Calculated properties

Sb2WO6 (space group C2/m)
functional: PBEsol
D_calc: 7.040 g/cm³
average nearest-neighbor distance: 1.962 Å
a-axis length: 16.54 Å
unit-cell parameter b: 3.713 Å
lattice constant c: 8.268 Å
cell angle beta (conventional cell): 103.4 deg
experiment: Sb2WO6 (tungstibite, P21212): density 6.9 g/cm³ (single crystal)